DFT results

When V_O near the HfO2/Ge(001) interface (0.4 Å into the amorphous HfO2 from interface 1, the upper (001) face of Ge against HfO2, at a site bonded to 2 Ge + 1 Hf) is calculated with HSE06 (remark: one site in one model; shallow levels aren't counted), the most stable charge state over the full Ge bandgap is 0.00 e.